Simulation summary

We ran r²SCAN on the N_i–S_Ru defect pair in hexagonal Ru (space group P6<sub>3</sub>/mmc) (supercell: 96 sites, separation: 2.53 Å, shared host neighbors: none, Ru neighbors of N: 5) and found that its displacement of S off the lattice site is 0.63 Å.